At the r²SCAN with HSE06 band edges level, Mg_{Ge} in Mg₂GeS₄ in Pnma (in the growth limit that most favours this defect) (remark: further charges may be stable) shows an energy of formation for net charge +2 with the electron chemical potential at the VBM of 0.52 eV, an energy of formation for net charge +1 with the electron chemical potential at the VBM of 2.07 eV, an energy of formation for net charge 0 with the electron chemical potential at the VBM of 2.77 eV, an energy of formation for net charge -1 with the electron chemical potential at the VBM of 3.81 eV and an energy of formation for net charge -2 with the electron chemical potential at the VBM of 5.21 eV.